First-principles data

According to rev-vdW-DF2, AlHBr_ads on tungsten (110) (remark: some starts fell apart, so it may be short-lived) has a nearest-neighbour Al_ads–W_surf distance of 2.60 Å, a nearest-neighbour H_ads–W_surf distance of 1.82 Å, an aluminum–bromine bond length in the adsorbate of 2.26 Å and an aluminum–hydrogen bond length in the adsorbate of 1.80 Å.